Crystal  Space group  Case  Functional  Result
NaSrLaF6  P3  O substituting for F (next to 8 F, 1 La, 1 Na and 2 Sr), 8.33% O  evGW0@r2SCAN  theoretical gap between filled and empty levels 5.922 eV
Bi3Sb3Se2Te7  P3m1  P_Te (site 3 of 7), 1 in 21  HSE06+D3(BJ)  theoretical gap between filled and empty levels 0.000 eV
Se2S  P2_1  As_Se (site 2 of 2), 1 in 24  GW (G0W0@r2SCAN)  theoretical gap between filled and empty levels 1.219 eV
Ag2CdSnSe4  Pm  In_Cd, 1 in 4  DFT (r2SCAN)  theoretical gap between filled and empty levels 0.000 eV
KBr3  R-3m  Te_Br (2-fold site), 1 in 24  r2SCAN+rVV10  theoretical gap between filled and empty levels 0.000 eV
RbZn2BO3Cl2  R32  Ge_B, 1 in 4  r2SCANh  theoretical gap between filled and empty levels 2.241 eV; net spin moment of the cell 1 μB; largest spin moment on one atom 0.126 μB
Al4PAsSb2  R3m  Sb_Al^× (next to 1 As and 3 P), 32-atom cell  hybrid DFT (HSE06)  theoretical gap between filled and empty levels 0.155 eV; net spin moment of the cell 0.000 μB; largest spin moment on one atom 0.000 μB
graphite (C)  P6_3/mmc  -  rVV10  theoretical gap between filled and empty levels 0.000 eV
In6N2PAs3  P1  neutral P-on-As antisite (site 2 of 3), 24-atom cell  DFT (r2SCAN)  theoretical gap between filled and empty levels 0.000 eV
Na2Ba2UO2S4  P-1  P_O, 1 in 6  DD-r2SCANH  theoretical gap between filled and empty levels 1.907 eV; net spin moment of the cell 1 μB; largest spin moment on one atom 0.908 μB
HfPtSi  Pnma  -  HSEsol  theoretical gap between filled and empty levels 0.000 eV
ordered InP0.75As0.25  Pm  Si_In (site 1 of 8), 1 in 16  HISS  theoretical gap between filled and empty levels 0.000 eV